Within r²SCAN, an As dangling bond (backed by two Ga and one In) with added Cl near the interface of Al2O3 on In0.5Ga0.5As(110) (0.6 Å into the In0.5Ga0.5As from interface 1, the upper (110) face of In0.5Ga0.5As against Al2O3) (remark: one site in one model; the defect moves or rebonds away from this site; the site was built around H, so may be tight; a lower structure may be missing; the passivant doesn't stay bonded at the defect; not checked against measurements) is found to have an E_bind of Cl (isolated-atom reference, positive = stable against loss of the atom), same charge 0 with and without the atom of 2.58 eV and a binding energy (BE) relative to gas-phase atomic Cl (E_F − E_VBM = 0 in In₀.₅Ga₀.₅As, positive means bound) of 2.39 eV.
Within r²SCAN, an In atom (bonded to 6 O; 3.95 Å from the defect) at interstitial H (charge -1; as H on metal; nearest metals Zn at 1.6 Å, In at 1.9 Å, In at 2.3 Å, Zn at 3.0 Å and Zn at 3.5 Å) in In-Ga-Zn oxide (amorphous, 3:1:1 metal atomic ratio) (remark: such values missed their lab check, which had only other elements; a learned potential made the glass; usually not the lowest form at this charge) is found to have a ¹¹⁵In quadrupolar coupling constant C_Q of -130 MHz and an asymmetry parameter of the nuclear quadrupole interaction of 0.71.
A Cl atom (in Cl3V; bonded to V) of the adsorbed product of the step O-H* + VCl4 → O-VCl3* + HCl on α-cristobalite SiO2(101) with 4.9 single silanols per nm² (coverage 0.61 per nm²) was studied in r2SCAN on r2SCAN+rVV10 geometries (remark: the product may have lower forms), where its atoms-in-molecules (AIM) charge on Cl in the ground state equals -0.48 e, its Bader charge of Cl with the core hole (hole charge included) equals 0.11 e and its gain in QTAIM electron population of the adsorbate due to the core hole (exaggerates the charge transfer) equals 0.22.
The reaction Zn-O + NH3 → Zn-NH2 + H-O of one molecule with one Zn-O bond in amorphous InGaZnO4 (at one 2.01 Å bond picked as typical, with the attacked Zn bonded to 4 O, and the leaving O to 2 Zn and 2 In at angles of 107°, 118° and 127° to the bond) was studied in r2SCAN+rVV10 (remark: a learned potential made the glass; other bonds change too), where its ZPE correction to the energy of the unreacted molecule next to the bond (relative to the free gas and bare glass) equals 0.11 eV.
A vanadium dopant on a boron site in BN (space group F4̄3m) (charge 0, spin 1, about Td symmetry, nucleus: N with 4 B at 1.54 to 1.57 Å, 3.98 Å from the atom with the most spin, mean of 12 alike) was studied in r2SCAN on HSE06 geometries (remark: in a test radical the isotropic part was over 25% off the all-electron value), where its ¹⁴N isotropic hyperfine coupling constant equals 0.44 MHz and its ¹⁴N dipolar HFCC A_dip (A∥ = A_iso + 2A_dip) equals 0.10 MHz.
An N atom (in C6H14N; bonded to 2 C, and to 2 Mo of the surface) of the adsorbed product of the step SiH3(NiPr2) → SiH3* + NiPr2* on Mo(110)-(2×1)-O (θ = 1/2, 3-fold hollow sites) (surface coverage 0.89 nm⁻²) was studied in r2SCAN ΔSCF on r2SCAN+rVV10 geometries (remark: its lab check passed, but had no case like this; the product may have lower forms), where its N 1s BE (vs. E_F, one-point calibration to experiment) equals 397.71 eV.
An O atom (bonded to 2 Ga and 1 Zn; 2.85 Å from the defect) at an O vacancy (charge 0; the missing O was bonded to 3 Ga; nearest metals Ga at 1.5 Å, Ga at 1.5 Å, Ga at 2.0 Å, Ga at 3.2 Å and Zn at 3.3 Å) in amorphous oxide of Ga and Zn in the atomic ratio 5:1 was studied in HSE06 on r2SCAN geometries (remark: such values missed their lab check; a learned potential made the glass), where its NQCC C_Q for ¹⁷O equals 5.64 MHz.
Within r²SCAN, an O atom (bonded to 1 Ga and 3 Zn; 4.00 Å from the defect) at an O vacancy (charge +2; the missing O was bonded to 2 Ga and 2 Zn; nearest metals Ga at 2.2 Å, Zn at 2.4 Å, Zn at 2.5 Å, Ga at 2.6 Å and Ga at 3.2 Å) in amorphous Ga-Zn oxide (Ga:Zn = 1:1) (remark: such values missed their lab check; a learned potential made the glass) is found to have a NQCC C_Q for ¹⁷O of 2.64 MHz and an asymmetry parameter of the nuclear quadrupole interaction of 0.57.
atomic Al adsorbed on Al/Ru-terminated RuAl(110) was studied in r2SCAN+rVV10//rev-vdW-DF2 (remark: the same calculation in rev-vdW-DF2 missed its lab check; the slab's lower magnetic state isn't used), where its formation energy referenced to solid Al equals -0.86 eV.
gaseous IrOBr2 (name: dibromooxoiridium) was studied in G0W0@ωB97X-D3(BJ)//ωB97X-D3(BJ) (remark: not checked against measurements), where its electron binding energy of occupied level 7, numbered downward from the highest with degenerate levels taken together equals 11.7 eV, its electron binding energy of occupied level 8, numbered downward from the highest with degenerate levels taken together equals 12.0 eV, its electron binding energy of occupied level 9, numbered downward from the highest with degenerate levels taken together equals 12.0 eV, its electron binding energy of occupied level 10, numbered downward from the highest with degenerate levels taken together equals 12.6 eV, its electron binding energy of occupied level 11, numbered downward from the highest with degenerate levels taken together equals 12.7 eV and its electron binding energy of occupied level 12, numbered downward from the highest with degenerate levels taken together equals 14.1 eV.
A germanium vacancy neighboring a gallium dopant on a silicon site in zincblende Si₀.₅Ge₀.₅ (ordered compound, not a random alloy, M_tot(q = +1) = 0 μB, M_tot(q = 0) = 1 μB) was studied in HSE06 (remark: the same atoms are lower as another defect), where its (0/+) thermodynamic transition level above the valence band edge equals 0.07 eV and its (0/+) thermodynamic transition level below the conduction band edge equals 1.03 eV.
Within RPBE//r2SCAN+rVV10, the reaction Sn(CO)* + 4 F* → Sn vacancy + SnF4(CO)(g) at a top Sn atom (originally bonded to 5 O and 1 F) on fluorine-terminated rutile SnO₂(110) at 9.3 F nm⁻² (A = 1.29 nm² per surface cell) (remark: not checked against measurements; a state may be metastable; sensitive to the slab's thickness) is found to have a desorption energy (E_des) of the etch product of 0.78 eV.
Within harmonic transition-state theory on optB88-vdW//rev-vdW-DF2, the elementary step CoCl₂* → CoCl* + Cl* on CoAl(110) (Al/Co termination, Co precoverage 17.6 nm⁻²) (lateral cell area: 0.91 nm²) (remark: the same calculation in rev-vdW-DF2 missed its lab check on clean surfaces' barriers; it may split as it lands; the barrier may be too high, as the path starts above the reactants' lowest state) is found to have a 200 °C forward rate constant, log10(k/s⁻¹) of 9.0, a 300 °C forward rate constant, log10(k/s⁻¹) of 9.7 and a 400 °C forward rate constant, log10(k/s⁻¹) of 10.1.
Within GGA-PBEsol, silicon- and cerium-codoped HfO₂, space group Pbcn (No. 60), cation-site fractions 6.25% Si and 6.25% Ce (zero stress, one Hf₂₈Si₂Ce₂O₆₄ special quasirandom structure (SQS)) (remark: not checked against measurements) is found to have a calculated energy gap (counting any defect levels) of 2.03 eV.
an O dangling bond with a single Al back neighbor near the interface of an amorphous Al₂O₃ film on monolayer WSe₂ (1.1 Å into the amorphous Al2O3 from interface 2, total charge 0, reaction: O-H + H′2 → O-H′ + HH′) was studied in r2SCAN+rVV10 (remark: one path at one site in one model; not checked against measurements), where its initial state (IS) energy with the noninteracting neutral passivated defect and H₂ gas molecule as the reference equals -0.04 eV, its TS energy vs. isolated neutral passivated site + H₂(g) equals 1.84 eV and its final-state energy E_FS measured from the neutral passivated site and gas-phase H₂ at infinite separation equals -0.04 eV.
The fluorine interstitial neighboring a gold substitutional in diamond cubic Si (space group Fd3̄m) (ground-state structure at each charge state q) was studied in HSE06, where its relaxation volume in charge state +1 with the Fermi level at the valence band maximum equals 15.3 Å³, its ΔV_rel (q = +1, E_F = E_C) equals 12.4 Å³, its (dE_f/dε_∥)_min over orientations, (001) biaxial strain, tension positive, q = +1, E_F = E_VBM equals -133 meV/%, its largest (most positive) strain derivative of the formation energy among defect orientations, (001) biaxial tension, charge state +1, Fermi level at the valence band maximum equals -110 meV/%, its lowest slope of formation energy vs. tensile strain among defect orientations, uniaxial stress along [110], charge +1, Fermi level at the valence band maximum equals -116 meV/% and its maximum strain derivative of the defect formation energy over orientations, uniaxial tension along [110], charge state +1, Fermi level at the VBM equals 14 meV/%.
Within r²SCAN, polar orthorhombic (Pca21) HfO2 with S on 1.56% of the anion sites (stress-free, Hf32O63S cell) is found to have a one third of the trace of the static dielectric tensor at fixed strain of 22.2, an ε_a at fixed strain (static, long axis) of 19.8, a constant-strain static dielectric constant, b-axis component of 24.2 and a clamped static relative permittivity along the polar axis c of 22.6.
Within a mean-field microkinetic model on rev-vdW-DF2 (worse than guessing on published processes), thermal ALD of Cu on Cu(111) from Cu(P(CH3)3)(acac), then NH3 (doses: 10 Pa for 2 s then 100 Pa for 10 s, with 5 s purges, acac: acetylacetonate) (remark: this model missed its lab check; the model has no sink for the precursor's carbon, so any that stays limits growth; self-limited growth, with solid C favoured; not yet steady; growth that counts as self-limited may still rise with the dose) is found to have a net Cu GPC at 200 °C of 3.3 atoms/nm² and a net Cu GPC at 300 °C of 0.95 atoms/nm².
An H atom (of a hydroxyl; nearest O at 0.970 and 1.96 Å; its O has Zn at 2.05 Å (which has 4 O), Zn at 2.15 Å (4 O), In at 2.30 Å (5 O)) at interstitial H (charge -1; as a hydroxyl; nearest metals Zn at 2.6 Å, Zn at 2.7 Å, Ga at 2.7 Å, In at 2.8 Å and Ga at 2.9 Å) in In-Ga-Zn oxide (amorphous, 1:3:2 metal atomic ratio) was studied in LAK on r2SCAN geometries (remark: such values missed their lab check, which had only other elements; a learned potential made the glass; metals trap two of the electrons, and in HSE06 such forms are almost never as stable as charge +1), where its quadrupolar coupling C_Q(²H) equals 0.279 MHz and its asymmetry parameter of the nuclear quadrupole interaction equals 0.06.
An iron dopant on a gallium site neighboring a calcium dopant on a gallium site in wurtzite GaN (space group P6₃mc) (charge -1, spin 5/2, about Cs symmetry, nucleus: Ga with 4 N at 1.89 to 1.97 Å, 3.29 Å from the atom with the most spin, mean of 2 alike) was studied in HSE06 (remark: the isotropic part lacks core polarization), where its A_iso(⁶⁹Ga) equals 6.87 MHz and its axial hyperfine coupling constant b of ⁶⁹Ga (with A∥ = a + 2b) equals 0.83 MHz.
Within r2SCAN ΔSCF on r2SCAN+rVV10 geometries, a C atom (in CH3N; bonded to 3 H and N) of the adsorbed product of the step NMe2* → NMe* + CH3* (earlier: NMe2 is adsorbed alone) on bare (111)-oriented rhodium surface (surface coverage 1.01 nm⁻²) (remark: its lab check passed, but had no case like this; the product may have lower forms) is found to have a C 1s BE (vs. E_F, one-point calibration to experiment) of 285.21 eV.
Sc on Si's site in Si2N2O (space group Cmc21) (net spin 1 μB at charge 0 and 0 μB at charge -1) was studied in HSE06, where its configuration coordinate displacement ΔQ for the 0/-1 transition equals 2.02 amu^½ Å and its largest atomic displacement between the 0 and -1 charge states equals 0.22 angstrom.
Ca and Sn co-doped wurtzite AlN (4.17% and 4.17% of cation sites, respectively) (stress-free, single Al₄₄Ca₂Sn₂N₄₈ special quasirandom structure, collective polarization reversal through the hexagonal-BN-like intermediate) was studied in HSE06 on r2SCAN+rVV10 geometries (remark: not checked against measurements), where its ferroelectric switching barrier equals 234.7 meV per formula unit.
Within r2SCAN+rVV10, the etch step (*N)SiF3 + Cl2(g) → *NCl + SiClF3(g) (Cl2 breaking the last Si-N back bond; once the site has reacted with 2 HF; the site also has a dative bond) on β-Si₃N₄(0001) with 6.0 × 10¹⁴ NH₂/cm² and 6.0 × 10¹⁴ NH/cm² (1.50 nm² slab model) (remark: this method missed its lab check on barriers; a higher saddle may lie on the way; a lower path may exist; other bonds change too; the by-product is still bonded; the reference surface relaxed to a lower form) is found to have a reverse barrier height measured from the adsorbed product state of 1.44 eV.